Calculated properties

According to HSE06 + SOC, electrons in the conduction band of Na$_{2}$Pd(SeO$_{4}$)$_{2}$ (P$\bar{1}$, no. 2) (remark: The electrons are so heavy that they may hop rather than move in bands, which the calculation assumes) has a Seebeck coefficient at 300 K (doping 1e+18 per cm³) of -728 μV/K, a Seebeck coefficient at 300 K (doping 1e+19 per cm³) of -530 μV/K, a Seebeck coefficient at 300 K (doping 1e+20 per cm³) of -332 μV/K and a Seebeck coefficient at 300 K (doping 1e+21 per cm³) of -141 μV/K.

According to r2SCAN + SOC, holes in Pd5GaP (P4/mmm) (remark: The undoped crystal's own electrons and holes change the coefficient by 10 μV/K or more up to 10²⁰ per cm³ at 300 K, up to 10²¹ at 600 K and up to 10²¹ at 900 K, and the second set's often at heavier doping and lower temperature too. Those values, of which some even have their sign reversed, hang on the overlap, and on giving electrons and holes the same relaxation time. r2SCAN can close a real gap) has a Seebeck coefficient at 600 K (doping 1e+18 per cm³) of -4 μV/K, a Seebeck coefficient at 600 K (doping 1e+19 per cm³) of -4 μV/K, a Seebeck coefficient at 600 K (doping 1e+20 per cm³) of -4 μV/K and a Seebeck coefficient at 600 K (doping 1e+21 per cm³) of 2 μV/K.